We ran ωB97M-V//r²SCAN+rVV10 on the reaction O-H* + Ru(EtCp)2 → O-Ru(EtCp)* + EtCpH (Ru(EtCp)2 = bis(ethylcyclopentadienyl)ruthenium) at a full inhibitor layer of (dimethylamino)trimethylsilane (bound by SiMe3(NMe2) + H* → SiC3H9* + C2H7N; 3.0 per nm²), less one molecule per cell, on hydroxylated m-ZrO2(-111) with 4.5 bridging OH/nm² (1.33 nm² of surface per supercell) (remark: not checked against measurements) and found that its ETS relative to the separated reactants is 2.42 eV, its ETS − EIS, with the adsorbed state as initial state (IS) is 3.70 eV, its transition-state destabilization by the inhibitor (positive if raised), inhibited minus uninhibited surface at their respective best sites is 1.41 eV, its E(adsorbed products) − E(separated reactants) is 1.67 eV and its ΔE, separated reactants → separated products is 1.39 eV.
We ran ωB97M-V//r²SCAN+rVV10 on the reaction O-H* + Ru(EtCp)2 → O-Ru(EtCp)* + EtCpH (Ru(EtCp)2 = bis(ethylcyclopentadienyl)ruthenium) at a full inhibitor layer of pivalic acid (bound by tBuCOOH + OH* → C5H9O2* + H2O; 2.8 per nm²), less one molecule per cell, on amorphous SiO2 with 4.1 OH/nm² (1.45 nm² of surface per supercell) (remark: not checked against measurements; an unconfirmed saddle; one patch of a glass that a learned potential made; the slab has a lower form) and found that its ETS relative to the separated reactants is 1.25 eV and its ETS − EIS, with the adsorbed state as initial state (IS) is 2.33 eV.
We ran optB88-vdW//r²SCAN+rVV10 on the reaction [C2H3O2]* + MoO2Br2 → Br* + [C2H3O2]MoO2Br at a full inhibitor layer of acetic acid (bound by AcOH + NH2* → C2H3O2* + NH3; 4.3 per nm²) on NH2/NH-terminated amorphous Si3N4 (4.3 NH2/nm², 4.3 NH/nm²) (1.16 nm² of surface per supercell) (remark: not checked against measurements; from a constrained structure, not a true saddle; its edge-sharing tetrahedra may be unusually reactive; one patch of a glass that a learned potential made; the slab has a lower form) and found that its ETS relative to the separated reactants is 1.38 eV and its ETS − EIS, with the adsorbed state as initial state (IS) is 2.39 eV.
We ran rev-vdW-DF2 on r²SCAN+rVV10 geometries on the reaction Hf-O + H2 → Hf-H + H-O of one molecule with one Hf-O bond in amorphous HfSiO4 (at one 2.06 Å bond picked as typical, with the attacked Hf bonded to 6 O, and the leaving O to 3 Hf at angles of 111° and 115° to the bond) (remark: barely checked against measurements; a learned potential made the glass; other bonds change too; probably about 0.2 eV too low, to judge by coupled cluster on molecules; the search is unsure in glasses with a metal; the attacked bond doesn't fully break) and found that its energy of the transition state with respect to the separated reactants (free molecule and glass) is 1.72 eV and its activation energy Ea from the lowest-energy pre-reaction state at the bond is 1.66 eV.
When the reaction MoF6 → MoF5* + F* at a full inhibitor layer of aniline (bound by aniline → C6H6N* + ½ H2; 2.0 per nm²) on clean W(110) (1.48 nm² of surface per supercell) is calculated with r²SCAN+rVV10 (remark: not checked against measurements; an unconfirmed saddle), the ETS relative to the separated reactants is -4.31 eV, the ETS − EIS, with the adsorbed state as initial state (IS) is 0.26 eV and the transition-state destabilization by the inhibitor (positive if raised), inhibited minus uninhibited surface at their respective best sites is -1.07 eV.
We ran PBE0-D3(BJ) on r²SCAN+rVV10 geometries on the reaction Si-O + H2O → Si-OH + H-O of one molecule with one Si-O bond in a-Al2SiO5 (at one typical 1.66 Å bond of the attacked SiO4 unit, leaving O shared by 1 Si and 2 Al, its other bonds at 106° and 116° to this one) (remark: barely checked against measurements; a learned potential made the glass; other bonds change too; probably about 0.2 eV too low, to judge by coupled cluster on molecules; the search is unsure in glasses with a metal; the highest of 2 saddles; the attacked bond doesn't fully break; a higher saddle may lie on the way) and found that its energy of the transition state with respect to the separated reactants (free molecule and glass) is 1.29 eV.
When the reaction Ru(tmm)(CO)3 → Ru(tmm)(CO)2* + CO (Ru(tmm)(CO)3 = tricarbonyl(trimethylenemethane)ruthenium) at a full inhibitor layer of bis(dimethylamino)dimethylsilane (bound by SiMe2(NMe2)2 + H* → SiC4H12N* + C2H7N; 1.7 per nm²) on amorphous HfO2 with 6.7 OH/nm² (1.19 nm² of surface per supercell) is calculated with rev-vdW-DF2//r²SCAN+rVV10 (remark: not checked against measurements; one patch of a glass that a learned potential made), the ETS relative to the separated reactants is 1.72 eV, the ETS − EIS, with the adsorbed state as initial state (IS) is 2.12 eV, the transition-state destabilization by the inhibitor (positive if raised), inhibited minus uninhibited surface at their respective best sites is 0.83 eV, the E(adsorbed products) − E(separated reactants) is 1.65 eV and the ΔE, separated reactants → separated products is 1.72 eV.
When the reaction Si2Cl6 → Si(SiCl3)Cl2* + Cl* on clean Cu(111) (0.88 nm² of surface per supercell) is calculated with r²SCAN+rVV10 (remark: this method missed its lab check on barriers), the ETS relative to the separated reactants is -0.01 eV.